DFT results

BaHfN2 (I-42d) | r2SCAN | electron effective mass: 1.30 m0
C₂₁H₁₄BrClN₂ (P1̄) | r2SCAN+rVV10 | electron effective mass: 6.90 m0
Er1 K4 Se8 Tb3 (R3̄m) | r2SCAN+rVV10 | electron effective mass: 0.56 m0
Ag1 Ca2 O6 Sb1 (P2₁/m) | r2SCAN | electron effective mass: 1.30 m0
Cs3NaCr2Cl9 (P-3m1) | r2SCAN+U+rVV10 | electron effective mass: 0.77 m0
CeNbO4 (I41/a) | r2SCAN+U | electron effective mass: 6.40 m0
B1 F13 Sn5 (P2₁/c) | r2SCAN+rVV10 | electron effective mass: 4.80 m0
As2 K4 Mn1 S8 (P2/c) | r2SCAN+rVV10 | electron effective mass: 13.00 m0
As1 Li1 S4 Zn1 (I4̄) | r2SCAN | electron effective mass: 1.20 m0
At1 Rh1 Te1 (C2/m) | r2SCAN+rVV10 | electron effective mass: 0.26 m0
Cd1 Ce1 K2 O4 (P2/m) | r2SCAN | electron effective mass: 29.00 m0
As2 K1 Mn1 O7 (P1̄) | r2SCAN+U | electron effective mass: 1.60 m0
Li4 O8 V1 Y3 (C2) | r2SCAN+U | electron effective mass: 40.00 m0
As2 Cd1 Mg2 (P3m1) | r2SCAN | electron effective mass: 0.21 m0
Cl6 Cr1 In2 K1 (P2₁/c) | r2SCAN+U+rVV10 | electron effective mass: 4.20 m0
C₁₂H₁₄BrCuN₂ (P1̄) | r2SCAN+rVV10 | electron effective mass: 3.90 m0